When Oᵢ-Ti_Hf in monoclinic hafnium(IV) oxide (P2₁/c) (charge -1, spin 1/2, about C1 symmetry, nucleus: Ti with 7 O at 1.86 to 2.52 Å, part of the defect, 3.61 Å from the atom with the most spin) is calculated with hybrid DFT (HSE06) (remark: not checked against measurements; this charge is never the stable one; the sign means little, as η is near 1), the ⁴⁷Ti quadrupolar coupling constant is -26.9 MHz and the quadrupole asymmetry parameter is 0.96.

We ran hybrid DFT (HSE06) on Au_Ti in tetragonal strontium titanium trioxide (charge -2, spin 1/2, about C1 symmetry, nucleus: Ti with 6 O at 1.84 to 2.07 Å, 3.87 Å from the atom with the most spin) (remark: not checked against measurements; this charge is never the stable one; some of the distortion may be the host's own) and found that its ⁴⁷Ti quadrupolar coupling constant is -27.7 MHz and its quadrupole asymmetry parameter is 0.11.

When Ir_Ti in rutile titanium(IV) oxide (charge 0, spin 1/2, about C2h symmetry, nucleus: Ti with 6 O at 1.92 to 1.99 Å, 3.59 Å from the atom with the most spin, mean of 4 alike) is calculated with PBEsol on HSE06 geometries (remark: not checked against measurements), the ⁴⁷Ti quadrupolar coupling constant is -15.4 MHz.

When Ti_Ga-C_O in β-gallium sesquioxide (charge 0, spin 1/2, on the Ga site with 6 O at a mean 2.00 Å and the O site with 3 Ga at a mean 1.87 Å, about Cs symmetry, nucleus: Ti with 1 C at 1.91 Å and 5 O at 1.92 to 2.15 Å, part of the defect, 1.91 Å from the atom with the most spin) is calculated with r2SCAN on HSE06 geometries (remark: not checked against measurements; this charge is never the stable one), the ⁴⁷Ti quadrupolar coupling constant is -44.8 MHz.

We ran hybrid DFT (HSE06) on Ti_Hf-Si_Hf in hafnon (hafnium(IV) silicate) (charge +1, spin 1/2, about C1 symmetry, nucleus: Ti with 7 O at 1.88 to 2.17 Å, part of the defect, 5.41 Å from the atom with the most spin) (remark: not checked against measurements) and found that its ⁴⁷Ti quadrupolar coupling constant is 21.5 MHz and its quadrupole asymmetry parameter is 0.18.